DFT results

r2SCAN meta-GGA gives the (0001) surface of AcPd2Al (R-3m) an E$_{surf}$ of 1.19 J m-2.
GGA-PBE predicts that rhombohedral Pa$_{2}$O$_{5}$(10$\bar{1}$1) (R$\bar{3}$m, No. 166) has an E$_{surf}$ of 0.63 J m-2.
GGA-PBE predicts that orthorhombic Pt$_{2}$Li$_{5}$(0 1 0) (Cmmm, No. 65) has an E$_{surf}$ of 0.55 J m-2.
r2SCAN+rVV10 gives cristobalite-like GeSe$_{2}$(1 1 2) (I$\bar{4}$2d, No. 122) an E$_{surf}$ of 0.50 J m-2.
GGA-PBE gives cubic La$_{3}$Ba(1 1 1) (Pm$\bar{3}$m, No. 221) an E$_{surf}$ of 0.54 J m-2.
r2SCAN meta-GGA gives orthorhombic PdHf(0 0 1) (Cmcm, No. 63) an E$_{surf}$ of 1.96 J m-2.
r2SCAN meta-GGA gives the (111) surface of C15 LaRu2 (Fd-3m) an E$_{surf}$ of 1.28 J m-2.
r2SCAN meta-GGA gives the (001) surface of Th2VN3 (Immm) an E$_{surf}$ of 1.51 J m-2.
r2SCAN+rVV10 gives the (100) surface of Be(OH)2 (P-4m2) (remark: perhaps lowered by a distortion) an E$_{surf}$ of 0.39 J m-2.
r2SCAN+rVV10 gives tetragonal Ru$_{2}$CsSb$_{2}$(0 0 1) (I4/mmm, No. 139) an E$_{surf}$ of 0.43 J m-2.
r2SCAN meta-GGA predicts that AlTi$_{2}$N MAX phase(0001) has an E$_{surf}$ of 2.37 J m-2.
r2SCAN meta-GGA gives B2 RhSc(2 1 1) an E$_{surf}$ of 1.97 J m-2.
r2SCAN meta-GGA gives tetragonal CuLaBC(0 0 1) (P4/nmm, No. 129) an E$_{surf}$ of 1.24 J m-2.
GGA-PBE gives the (111) surface of Ac3Sn (Pm-3m) an E$_{surf}$ of 0.66 J m-2.
r2SCAN meta-GGA gives ThCr2Si2-type Co$_{2}$BaAs$_{2}$(1 0 3) (without spin polarization) an E$_{surf}$ of 0.83 J m-2.
GGA-PBE gives NiAs-type BiRh(10$\bar{1}$1) (P6$_{3}$/mmc, No. 194) an E$_{surf}$ of 0.64 J m-2.
r2SCAN meta-GGA predicts that rhombohedral Zr$_{4}$NaSe$_{5}$(0001) (R3m, No. 160) (alternative termination) has an E$_{surf}$ of 0.84 J m-2.
r2SCAN meta-GGA predicts that hexagonal SnMg$_{2}$(11$\bar{2}$1) (P$\bar{6}$2m, No. 189) has an E$_{surf}$ of 0.61 J m-2.
r2SCAN meta-GGA predicts that tetragonal SnPt$_{5}$P(1 1 1) (P4/mmm, No. 123) (remark: perhaps lowered by a distortion) has an E$_{surf}$ of 1.19 J m-2.
r2SCAN meta-GGA predicts that full-Heusler TiFe$_{2}$Si(3 3 1) (without spin polarization) has an E$_{surf}$ of 3.34 J m-2.
GGA-PBE gives the (103) surface of Ni2B2O (I4/mmm) (no spin) an E$_{surf}$ of 1.79 J m-2.
GGA-PBE predicts that rhombohedral ZrKS$_{2}$(0001) (R$\bar{3}$m, No. 166) has an E$_{surf}$ of 0.45 J m-2.
r2SCAN meta-GGA gives tetragonal Al$_{3}$AuIr$_{5}$Zr(1 1 5) (P4/mmm, No. 123) an E$_{surf}$ of 2.19 J m-2.
GGA-PBE predicts that cubic AlPtLi$_{2}$(1 1 1) (F$\bar{4}$3m, No. 216) has an E$_{surf}$ of 0.83 J m-2.